First-principles data

When the beta-Ti3Au (111) surface (Pm-3n) is calculated with r2SCAN+rVV10, the work function Φ is 3.63 eV.

We ran r2SCAN+rVV10 on the (101) surface of BiSc2O2 (I4/mmm) and found that its work function Φ is 4.11 eV.

When the Ta5Sb4 (110) surface (I4/m) is calculated with DFT-r2SCAN, the work function Φ is 4.04 eV.

When the beta-Ga (041) surface is calculated with DFT-r2SCAN, the work function Φ is 4.27 eV. Experimentally, Ga (Cmce) has a work function of 4.32 eV (polycrystal, photoelectric effect).

We ran DFT-r2SCAN on the YTaN2 (012) surface (Pnma) and found that its work function Φ is 2.77 eV.

We ran DFT-r2SCAN on the WMo2 (113) surface (Fmmm) and found that its work function Φ is 4.66 eV.

We ran DFT-r2SCAN on the CuNi4S8 (100) surface (F-43m) and found that its work function Φ is 5.64 eV.

When the ReSi (201) surface (P2_13) is calculated with DFT-r2SCAN, the work function Φ is 4.78 eV.

We ran DFT-PBEsol on the Ni2GaAl2 (02-21) surface (P-3m1) (no spin) and found that its work function Φ is 4.29 eV.

We ran DFT-r2SCAN on the B2 ScAg (110) surface and found that its work function Φ is 3.66 eV.

When the CoGa4 (11-26) surface (R-3m) (no spin) is calculated with DFT-r2SCAN, the work function Φ is 4.44 eV.

When the Fe4Zn (11-26) surface (R-3m) is calculated with DFT-r2SCAN, the work function Φ is 4.14 eV.